{"compound": "LuInSc₂Tl₄Se₈", "space_group": "C2/m, monoclinic", "method": "TM", "remark": "doubtful: it includes the strain energy of another functional's geometry", "energy of mixing ΔE_mix (reference states: LuScTl₂Se₄ and InScTl₂Se₄, both in space group P2/m) [meV/atom]": 5.745}